Computed values

DD-r2SCAN run on HfO2 (Pca21), C on O's site next to Sr on Hf's site, in its lowest form at each charge (remark: the supercell may bias an open shell's anisotropy; not checked against measurements) finished: min eig(Pij), elastic dipole tensor, q = -1, EF − E_VBM = 0 (positive for expansion) = 17.4 eV, intermediate principal value of the elastic dipole tensor (positive = expansive) for charge state -1, Fermi level at the VBM = 24.8 eV, largest principal elastic dipole component, q = -1, Fermi level referenced to and set at the VBM (positive sign for lattice dilation) = 30.8 eV
r2SCAN meta-GGA run on alpha-Al2O3 (R-3c), C on Al's site next to interstitial H, in its lowest form at each charge (remark: depends on the cell's size; not checked against measurements) finished: min eig(Pij), elastic dipole tensor, q = +2, EF − E_VBM = 0 (positive for expansion) = -2.1 eV, intermediate principal value of the elastic dipole tensor (positive = expansive) for charge state +2, Fermi level at the VBM = 1.3 eV, largest principal elastic dipole component, q = +2, Fermi level referenced to and set at the VBM (positive sign for lattice dilation) = 33.4 eV
r2SCAN meta-GGA run on β-gallium oxide (C2/m, #12), defect pair of In at the Ga position and the O self-interstitial (In_{Ga}–Oᵢ), global-minimum configuration found for each charge state (remark: the pair may not be bound; not checked against measurements) finished: P_min (q = 0), lowest principal value of the elastic dipole tensor Pij (P > 0 for expansion) = 14.1 eV, middle principal value of the elastic dipole tensor Pij at q = 0 (positive = expands the crystal) = 19.8 eV, maximum eigenvalue of the elastic dipole tensor Pij for q = 0 (positive = expansive) = 20.8 eV
HSE06 hybrid DFT run on 4H-silicon carbide, defect pair of Mg at the Si position and Mg at the Si position (Mg_{Si}–Mg_{Si}), global-minimum configuration found for each charge state (remark: the spin is unsure; not checked against measurements) finished: min eig(Pij), elastic dipole tensor, q = +1, EF − E_VBM = 0 (positive for expansion) = 19.4 eV, intermediate principal value of the elastic dipole tensor (positive = expansive) for charge state +1, Fermi level at the VBM = 22.5 eV, largest principal elastic dipole component, q = +1, Fermi level referenced to and set at the VBM (positive sign for lattice dilation) = 24.0 eV